DFT-PBE run on CoTi (Pm-3m) finished: net magnetic moment μ = 0.44 μB per atom
DFT-PBE run on NbMoN2 (P-3m1, #164) (remark: without LO-TO splitting) finished: highest-frequency Γ mode without LO–TO splitting = 579 cm^-1
rigid-ion Morse (force field) run on Ba3Zr2SnO9 (Cmmm, #65) finished: minimum optical phonon frequency ω_min at the Γ point (imaginary modes negative) = 93.05 cm^-1
DFT-PBE run on InBP2 (R3m), -3.6% biaxial strain in the (0001) plane finished: mean atomic volume = 17.5 Å³ per atom
DFT-PBE run on GeSi5C6 (P3m1, #156), constrained to the SnSi5C6 lattice finished: static εr = 10.9
DFT (LDA) run on MgCdS2 (I-42d, #122) finished: elastic stiffness c33 = 84.95 GPa, elastic stiffness c44 = 27.41 GPa
DFT-r2SCAN run on Ge3Si (C2/m, #12), uniaxially strained by +1% along [001] finished: energy relative to the unstrained structure = 1.008 meV/atom, axial stress under uniaxial loading (tensile positive) = 1.460 GPa
DFT (LDA) run on CdZnSSe (R3m, #160) (remark: without LO-TO splitting) finished: highest-frequency Γ mode without LO–TO splitting = 311 cm^-1
DFT-PBEsol run on Cs2RuCl6 (Fm-3m), +1.5% uniaxial strain along [001] finished: ρ_calc = 3.728 g/cm³, avg. NN distance rNN = 2.598 Å, minimum distance from Cs to its nearest neighbors = 3.558 Å, distance from cesium to the furthest atom in its first coordination sphere = 3.591 Å, mean transverse strain ε_trans = -0.462 %
DFT-PBEsol run on SrBaZr2O6 (Pmm2, #25) finished: theoretical Eg = 3.24 eV
PET-OMAD-S (machine-learned potential) run on GeTe (P63/mmc) finished: energy difference ΔE vs. the rock salt (B1) structure = 62.64 meV/atom
SevenNet-l3i5 (machine-learned potential) run on WPt (R-3m, #166) finished: mean atomic volume = 15.8 Å³ per atom
DFT-r2SCAN run on Ge2GaSb3Te4Se4 (Cm, #8) finished: near-Fermi-level density of states (DOS, window half-width ≈ 0.4 eV) = 0.248 states/eV per atom
PW91 run on TaCo6Ge6 (P6/mmm, #191) finished: near-Fermi-level density of states (DOS, window half-width ≈ 0.4 eV) = 0.713 states/eV per atom
PBE+D3(BJ) run on AlB5N3P3 (C2, #5) finished: mean atomic volume = 14.5 Å³ per atom
DFT-PBE run on BiTaF8 (Cmmm, #65) (remark: doubtful) finished: mh* (harmonic average over directions) = 1.476 m₀
EAM (force field) run on FeCo4Ni (P3m1, #156) finished: mean atomic volume = 11.2 Å³ per atom
DFT-PBEsol run on YAl3O6 (R3) (remark: doubtful) finished: mh* (harmonic average over directions) = 1.034 m₀
DFT-PBEsol run on Ti3SiO8 (Pm, #6) finished: mean atomic volume = 15.4 Å³ per atom
DFT-PBE run on WCoNi2 (F-43m, #216), constrained to the FeCoNi2 lattice finished: net magnetic moment μ = 0.00 μB per atom
DFT-PBE run on Cs3Ag2Cl5 (P4/mmm, #123) finished: mean atomic volume = 29.4 Å³ per atom
DFT-r2SCAN run on CrFeNb2O8 (Imm2, #44) finished: net magnetic moment μ = 0.17 μB per atom
HSEsol run on Na2Si2O5 (P4/mmm), +0.5% biaxial strain in the (100) plane finished: theoretical Eg = 2.90 eV
DFT-r2SCAN run on cesium germanium trichloride (Pm-3m, #221), constrained to the CsGeBr3 lattice finished: compression modulus = 15 GPa